DFT results

Q: What does PBEsol on HSE06 geometries give for the point defect As_Zn in wurtzite ZnO (P6₃mc, no. 186) (charge +2, spin 1/2, about C3v symmetry, nucleus: Zn with 4 O at 1.96 to 2.03 Å, 5.13 Å from the atom with the most spin) (remark: this charge is never the stable one)?
A: The ⁶⁷Zn quadrupolar coupling constant C_Q is 10.5 MHz and the atomic spin population (Voronoi partitioning) is 0.003 electrons.